- hexagonal lead cadmium selenide (PbCdSe<sub>2</sub>) [P6<sub>3</sub>mc], under uniaxial strain of -1.5% in the [11-20] direction: r²SCAN volume 30 Å³/atom
- Sn₄Ge₄SeSTe₆ [P1̄], (001) in-plane biaxial strain of +1.2%: r²SCAN volume 29 Å³/atom